Computed values

When a (0001)-oriented rhombohedral La$_{4}$Zn$_{2}$In surface (space group R$\bar{3}$m) (8.4 Å slab) is calculated with SevenNet-0 (machine-learned potential), the E$_{surf}$ is 0.5 J m-2.
When a (010)-oriented monoclinic Rb$_{2}$SnZn$_{2}$Te$_{4}$ surface (space group C2/m) (8.9 Å slab) is calculated with HSE06, the E$_{surf}$ is 0.2 J m-2.
When a (100)-oriented orthorhombic ZrAsS surface (space group Immm) (7.2 Å slab) is calculated with MS0 (remark: doubtful: it includes the strain energy of another functional's geometry), the E$_{surf}$ is 1.2 J m-2.
When a (110)-oriented cubic ZrRuSb surface (space group F$\bar{4}$3m) (11.1 Å slab) is calculated with HSE06 (remark: doubtful: it includes the strain energy of another functional's geometry), the E$_{surf}$ is 1.4 J m-2.
When the (100) surface of Hf2NiSi2 (space group P4/mbm) (9.2 Å film) is calculated with HSE06 (remark: doubtful: it includes the strain energy of another functional's geometry), the E$_{surf}$ is 2.2 J m-2.
When a (001)-oriented orthorhombic Y$_{2}$InN surface (space group Cmcm) (9.6 Å slab) is calculated with PBEsol, the E$_{surf}$ is 1.0 J m-2.
We ran PBEsol on the (010) face of bowieite (dirhodium trisulfide) (11.9 Å slab) and found that its E$_{surf}$ is 1.3 J m-2.
When a (010)-oriented monoclinic YScTe$_{3}$ surface (space group P2$_{1}$/m) (6.3 Å slab) is calculated with r²SCAN+rVV10+SOC (remark: doubtful: it includes the strain energy of another functional's geometry), the E$_{surf}$ is 0.8 J m-2.
We ran PET-OMAD-S (machine-learned potential) on the (010) surface of Y2IrSi2 (space group C2/m) (6.3 Å film) and found that its E$_{surf}$ is 1.7 J m-2.
When a (11$\bar{2}$0)-oriented delta-Al$_{3}$Ni$_{2}$ surface (4.0 Å slab) is calculated with EAM (force field), the E$_{surf}$ is 1.6 J m-2.
When a (0001)-oriented rhombohedral Pt$_{3}$Te$_{8}$ surface (space group R$\bar{3}$) (7.2 Å slab) is calculated with r2SCAN, the E$_{surf}$ is 0.3 J m-2.
We ran r2SCAN on a (110)-oriented tetragonal RhPtNiAl$_{3}$ surface (space group P4mm) (6.2 Å slab) and found that its E$_{surf}$ is 1.6 J m-2.